First-principles data

Task: estimate the ωB97M(2)//PBE0-D3(BJ) result for the gas-phase reaction PH2(OSiMe3) → PH + SiMe3(OH) (remark: not checked against measurements; the products need a change of spin).
Answer: ΔH‡_298K for a single step 271.4 kJ mol⁻¹

Q: What does r2SCAN meta-GGA give for a Zn atom (bonded to 4 O; 3.39 Å from the defect) at interstitial H (charge -1; as H on metal; nearest metals Zn at 1.5 Å, In at 2.2 Å, Zn at 2.5 Å, In at 2.6 Å and Zn at 2.8 Å) in amorphous In-Zn oxide (In:Zn = 1:2) (remark: not checked against measurements; a learned potential made the glass; usually not the lowest form at this charge; includes a lasting rearrangement of the glass; without the cell's charged background, about 0.2 eV higher per unit of positive charge; with the core hole its sign may differ)?
A: The initial-state Zn 1s core-level binding energy shift relative to the Zn average in the defect-free film is -0.39 eV and the initial-state chemical shift of the Zn 1s XPS binding energy from the same atom's defect-free value is 0.12 eV.

Task: estimate the scalar-relativistic PBE0 result for the germanium–krypton neutral-atom pair in isolation (lowest electronic state found, relative to the separate atoms) (remark: not checked against measurements).
Answer: interaction energy at a separation of 0.6 Å 1051.4 eV, interaction energy at a separation of 0.7 Å 584.2 eV, interaction energy at a separation of 0.8 Å 342.0 eV, interaction energy at a separation of 0.9 Å 212.8 eV, interaction energy at a separation of 1 Å 138.6 eV and interaction energy at a separation of 1.1 Å 92.79 eV

Task: estimate the one-shot HSE06 on r2SCAN+rVV10 orbitals and geometries result for a free-standing (11-20) film of 5 cation layers cut from hexagonal (P-3m1) La2O3 (indexed on a 3.9 × 3.9 × 6.1 Å cell, bare) (remark: this method missed its lab check; the k-mesh can miss a band edge).
Answer: bulk-referenced ionization potential (average of the two surfaces) 5.10 eV

Task: estimate the RPBE//PBE0-D3(BJ) result for the gas-phase reaction BH2N(C(CH3)(NCH(CH3)2))(CH(CH3)2) → CH3CH(CH3)NC(CH3)NC(CH3)CH3 + BH3 (remark: not checked against measurements).
Answer: ΔH_rxn at 298 K 202.3 kJ mol⁻¹

Task: estimate the PBE0-D3(BJ)//ωB97X-D3(BJ) result for the loss of N2 from Ir(CO)(N2) to give Ir(CO) in the gas phase (remark: not checked against measurements).
Answer: BDE(0 K) 1.22 eV

Q: What does DFT (PBEsol) give for the band of the antisymmetric Hf-Cl stretch of Cl bonded to Hf (one mode per cell) at the reacting site after the step O-H* + HfCl4 → O-HfCl3* + HCl on Ge(100)-(2×1), with one OH and one H on each dimer, and every OH on the same side of the row (1.3 nm² cell) (remark: not checked against measurements; the product may have lower forms; rough, from few k-points)?
A: The in-plane infrared intensity I_x + I_y per cell is 100 km/mol.

Task: estimate the HISS result for an O-vacancy defect near the SiO2/Si(001) interface, structure 2 (3.9 Å into the amorphous SiO2 from interface 1, at a site bonded to 2 Si) (remark: one site in one model; shallow levels aren't counted).
Answer: single stable charge state over the full range of E_F in the Si gap 0.00 e